Formula, Symmetry, System, Functional, Remark, Calculated bandgap energy [eV], measured
Al3NPAs, No. 156, "(11-20)-oriented surface, 5.5 Å film", PBEsol, -, 0.6, -
SiGeO4, P63, -, HSE06, -, 6.1, -
Zn2SSe, No. 156, "(11-20)-oriented surface, 5.8 Å film", LDA, -, 2.8, -
chalcopyrite magnesium germanium diarsenide, -, -, LDA, -, 0.6, -
MgCd3Zn2S6, No. 5, -, PBEsol, -, 1.6, -
HfTiO4 (hafnium titanate), No. 7, "(010)-oriented surface, 5.3 Å film", PBEsol, -, 3.8, "HfTiO4 (orthorhombic, Pbcn): optical gap = 3.42 eV (nanostructure, nanocrystalline sputtered film, allowed indirect transition, optical transmission)"
CdHgZnTe3, No. 44, "(010)-oriented surface, 9.2 Å film", HSE06@PBE, -, 1.7, -
BaLa2HfO6, No. 14, "(001)-oriented surface, 8.7 Å film", WC, doubtful, 3.5, -
Cs2PdPt2Se4, No. 69, "(110)-oriented surface, 5.7 Å film", r2SCAN, "doubtful: the cells may differ in a second way, such as a distortion that only some of them made, so their differences needn't come from the stated change", 0.4, -
GeSn2N4, No. 11, "(010)-oriented surface, 6.6 Å film", PBEsol, -, 0.4, -
BaSrHfZrO6, No. 82, "(100)-oriented surface, 11.7 Å film", PBEsol, -, 3.6, -
V2NbTa2C5, No. 71, "(001)-oriented surface, 23.0 Å film", r2SCAN, -, 0.0, -
Li5Cl3Br2, No. 166, "(11-20)-oriented surface, 7.2 Å film", LDA, -, 4.6, -
La2OS2, No. 62, -, PBEsol, -, 2.0, -
ZrO2, Pnma, "(010) surface, 6.8 Å film", PBE0@PBE, -, 6.1, bulk ZrO2 (phase not stated): band gap = 5.8 eV
Na8SnGeO6, No. 1, -, r2SCAN, -, 2.1, -